Computed values

Within GGA-PBEsol, substitutional Zr on the Lu site (ZrLu) in LuCuPbSe3 (space group Cmcm) (1 in 6) is found to have a substitution energy of 1.32 eV.

Y3Pt2Si3 (space group Cmcm) was studied in HSE, where its density of states within about 0.4 eV of the Fermi level equals 0.248 states/eV per atom.

Neutral interstitial H (H_{i}) in MgHf4N5 (space group I4/m) (30-atom cell) was studied in HSE, where its density of states within about 0.4 eV of the Fermi level equals 0.160 states/eV per atom.

Within EV93, La2AgCu3As4 (space group P-4m2) is found to have a density of states within about 0.4 eV of the Fermi level of 0.219 states/eV per atom.

Within GGA-PBEsol, neutral antisite Al on the Cu sublattice (AlCu) (11-fold site) in TiCu3Al2 (space group P63/mmc) (48-atom cell, from the pure elements) is found to have a defect formation energy of 0.39 eV.

A neutral Sn vacancy (site 1 of 2) in Ti12InSn3 (space group Pmmm) (32-atom cell, from the pure elements) was studied in GGA-PBEsol, where its defect formation energy equals 4.37 eV.

NaBaAgSnSe4 (space group I-4) was studied in r²SCAN, where its theoretical widest gap near the Fermi level equals 1.188 eV and its theoretical gap between filled and empty levels equals 1.188 eV.

The (110) surface of MgZrN2 (space group I41/amd) (14.1 Å film) was studied in HISS (remark: doubtful: it includes the strain energy of another functional's geometry), where its surface energy equals 2.96 J/m².

The (110) surface of ScNi5Al4 (space group P4/mmm) (6.1 Å film) was studied in PET-OMat-S (machine-learned potential), where its surface energy equals 1.42 J/m².

Within r²SCAN, substitutional Sn on the Ga site (SnGa) in SC16 gallium monoarsenide (space group Pa-3) (1 in 32) is found to have a lattice constant a of 6.987 Å, a mean distance from the doped site to its 4 nearest neighbours of 2.643 Å and a change in volume per atom of 1.109 %.

Mg8Pt2Ni(110) (space group C2/m) (8.5 Å film) was studied in GGA-PBEsol, where its work function equals 3.57 eV.

TaMo2BC (space group Pmc21) was studied in r²SCAN, where its mean distance from C to its nearest neighbour equals 2.296 Å.